amorphous SiO2 with 4.1 OH per nm², H2O adsorbed on a full inhibitor layer of HCOOH (bound by HCOOH + OH* → CHO2* + H2O; 4.1 per nm²), 1.45 nm² cell; r2SCAN+rVV10 (remark: one patch of a glass that a learned potential made; the reference surface relaxed to a lower form; the slab has a lower form); Δμ per cell on adsorption (positive for positive end outward): 0.08 e Å; zero-point correction to the adsorption energy, ΔE_ZPE: 0.08 eV; entropy change on adsorption (harmonic approximation, 250 °C, 1 bar): -123 J/(mol K)